Simulation summary

According to PBEsol on HSE06 geometries, a Si dangling bond (backed by three Si, a model of the Pb1 centre) (charge -1; 0.5 Å into the Si from the interface; nearest its centre are Si at 0.0 Å, Si at 2.4 Å and Si at 2.4 Å) in a stack of atomistic model 4 of SiO2 on the (001) surface of silicon (remark: atoms' shifts narrowly missed their lab check; one small model of the interface) has an initial-state ΔBE(O 1s) due to the defect (single atom, 2nd highest ΔBE of 3 site types 3.5 Å from defect center) of -0.49 eV, an initial-state O 1s core-electron binding energy shift (ΔCEBE) induced by the defect on one atom lying 3.5 Å from its centre, the highest in value of 3 classes at that radius of -0.31 eV, an initial-state contribution to the defect-induced Si 2p binding-energy shift ΔE_B, averaged over 2 atoms 3.8 Å from the defect center (algebraically lower of 2 distinct shifts at that distance) of -0.38 eV, an initial-state Si 2p BE shift due to the defect for the atom with the higher of 2 distinct values 3.8 Å from its center of -0.30 eV, a defect-induced Si 2p BE shift in the initial-state approximation (one atom, 3.9 Å from the defect center) of -0.39 eV and a defect-induced Si 2p BE shift in the initial-state approximation (one atom, 4.0 Å from the defect center) of -0.33 eV.
According to PBEsol on HSE06 geometries, a Si dangling bond (backed by two C and one N) (charge -1; 0.4 Å into the 4H-SiC from the interface; nearest its centre are Si at 0.0 Å, N at 1.9 Å and C at 2.1 Å) in a stack of nitrided SiO2 film on a 4H-SiC(11-20) substrate (remark: atoms' shifts narrowly missed their lab check; one small model of the interface) has a defect-induced O 1s BE shift in the initial-state approximation (one atom, 3.6 Å from the defect center) of -0.44 eV.
At the PBEsol on r²SCAN geometries level, interstitial O (1.5 Å into the amorphous HfO2 from the electrode's outer plane; nearest its centre are O at 0.0 Å, Ti at 1.9 Å and Ti at 1.9 Å) in a stack of amorphous HfO2 between TiN(001) electrodes with 5.2 more O per nm² (remark: atoms' shifts narrowly missed their lab check; one small model of the interface; the stack has a lower, rebuilt form; includes a wider rearrangement of the stack; atoms move off their sites) shows a defect-induced O 1s BE shift in the initial-state approximation (one atom, 2.6 Å from the defect center) of -0.08 eV, a defect-induced N 1s BE shift in the initial-state approximation (one atom, 2.6 Å from the defect center) of -0.14 eV, a defect-induced O 1s BE shift in the initial-state approximation (one atom, 2.9 Å from the defect center) of -0.01 eV, a defect-induced O 1s BE shift in the initial-state approximation (one atom, 3.2 Å from the defect center) of -0.20 eV, a defect-induced Ti 2p BE shift in the initial-state approximation (one atom, 3.3 Å from the defect center) of -0.30 eV and a defect-induced O 1s BE shift in the initial-state approximation (one atom, 3.3 Å from the defect center) of 0.02 eV.